Within PBE, O_N in N₂W (Fd3̄m, cubic) (substitution level 1/16) is found to have an a-axis length of 8.581 Å, a ⟨d⟩ from the doped site to its 2 NNs of 1.894 Å and a relative variation of the volume per atom of 0.184 %.

Ge_Si (site 1 of 2) in MgO₃Si (Imm2, orthorhombic) (substitution level 1/6) was studied in PBE, where its a-axis length equals 2.852 Å, its cell parameter along the b axis equals 10.72 Å, its lattice parameter c equals 5.917 Å, its ⟨d⟩ from the doped site to its 6 NNs equals 1.900 Å and its relative variation of the volume per atom equals 2.325 %.

In experiments on YSi2 (P6/mmm), a = 3.85, c = 4.14 Å (AlB2 type). YSi2 (P6/mmm) was studied in PBEsol, where its a-axis length equals 4.075 Å and its lattice parameter c equals 3.885 Å.

Cr substituting for Ru (site 2 of 2) in Ru3IrO8 (Cmmm) (1 in 6) was studied in PBE, where its a-axis length equals 6.394 Å, its cell parameter along the b axis equals 6.393 Å, its lattice parameter c equals 6.233 Å, its ⟨d⟩ from the doped site to its 6 NNs equals 1.948 Å and its relative variation of the volume per atom equals -0.992 %.

Within PBE, Pb_Al in B2 AlNi (substitution level 1/16) is found to have an a-axis length of 2.922 Å, a ⟨d⟩ from the doped site to its 8 NNs of 2.635 Å and a relative variation of the volume per atom of 3.006 %.

Within PBE, InSb₃Se₂Te₄ (Cm, monoclinic) is found to have an a-axis length of 21.11 Å, a cell parameter along the b axis of 4.249 Å, a lattice parameter c of 7.318 Å, a density of 5.850 g/cm3, a mean nearest-neighbour (NN) spacing of 2.898 Å and a conventional unit-cell parameter β of 96.50 °.

Experiment gives Ga2O3 (C2/m) a = 4.982, c = 13.433 Å (298 K, on the paper's own axes) and a density of 5.88 g/cm³ (β, X-ray density). beta-Ga₂O₃ was studied in r²SCAN, where its a-axis length equals 12.28 Å, its cell parameter along the b axis equals 3.048 Å, its lattice parameter c equals 5.828 Å, its density equals 5.877 g/cm3, its mean nearest-neighbour (NN) spacing equals 1.868 Å and its conventional unit-cell parameter β equals 103.8 °.

As_P (site 3 of 3) in Cu₆P₅Sr₂ (I4/mmm, tetragonal) (doped with 10% arsenic) was studied in r²SCAN, where its a-axis length equals 4.106 Å, its lattice parameter c equals 24.68 Å, its ⟨d⟩ from the doped site to its 5 NNs equals 2.508 Å and its relative variation of the volume per atom equals 1.278 %.

Within PBEsol, La substituting for Gd in GdBi2O4I (P4/mmm) (1 in 4) is found to have an a-axis length of 3.936 Å, a lattice parameter c of 9.521 Å, a ⟨d⟩ from the doped site to its 8 NNs of 2.476 Å and a relative variation of the volume per atom of 1.098 %.

Within PBEsol, O substituting for H in KRbH2 (P4/mmm) (12.5% O) is found to have an a-axis length of 3.402 Å, a lattice parameter c of 6.802 Å, a ⟨d⟩ from the doped site to its 14 NNs of 3.103 Å and a relative variation of the volume per atom of -2.757 %.

Within PBE, BeS₂TeZn₂ (Imm2, orthorhombic) is found to have an a-axis length of 3.874 Å, a cell parameter along the b axis of 3.918 Å and a lattice parameter c of 16.59 Å.

Within PBEsol, CoIrSi₂ (P2₁, monoclinic) is found to have an a-axis length of 4.562 Å, a cell parameter along the b axis of 4.594 Å, a lattice parameter c of 4.579 Å, a density of 10.63 g/cm3, a mean nearest-neighbour (NN) spacing of 2.356 Å and a conventional unit-cell parameter β of 90.05 °.

C₂SiTi₄Zn (P6̄m2, hexagonal) was studied in PBE, where its a-axis length equals 3.055 Å and its lattice parameter c equals 13.27 Å.

CrMoN₂ (P3m1, trigonal) was studied in LDA, where its a-axis length equals 2.746 Å and its lattice parameter c equals 10.70 Å.

Zn_Al (site 4 of 5) in ordered W₀.₅Mo₀.₅Al₅ (P312, trigonal) (substitution level 1/30) was studied in PBEsol, where its a-axis length equals 4.878 Å, its lattice parameter c equals 8.813 Å, its ⟨d⟩ from the doped site to its 12 NNs equals 2.766 Å and its relative variation of the volume per atom equals -0.206 %.

Experimentally, NZr (fcc, Fm-3m) has a density of 7.09 g/cm³. Within PBE, NZr (P6₃/mmc, hexagonal) is found to have an a-axis length of 3.193 Å, a lattice parameter c of 5.681 Å, a density of 6.969 g/cm3, a mean nearest-neighbour (NN) spacing of 2.327 Å and a shortest nearest-neighbor distance of 2.327 Å.